Simulation summary

optB86b-vdW on r2SCAN geometries run on W (Pm-3n), Fe on W's site, the lowest of the inequivalent sites (remark: not checked against measurements) finished: solution energy of Fe relative to bulk Fe = 0.38 eV
r2SCAN run on Si vacancy with added 2 H near the interface of SiO2 on the polar faces of 4H-SiC, 0.7 Å into the 4H-SiC from interface 1, the Si face, (0001), of 4H-SiC against SiO2 (remark: one site in one model; the same calculation in HSE06 missed its lab check) finished: ε(-1/-2) − E_VBM, 4H-SiC = 1.49 eV